Calculated properties

| compound | symmetry | case | method | remark | highest zone-center phonon frequency [cm⁻¹] |
|---|---|---|---|---|---|
| HfZrS2Se2 | Cm | [010] axis strained by +3%, remaining dimensions unchanged | r2SCAN+D3(BJ) | without LO-TO splitting | 300 |
| CoPtF6 | R-3 | +0.8% (10-10) biaxial strain | r2SCAN | without LO-TO splitting | 556 |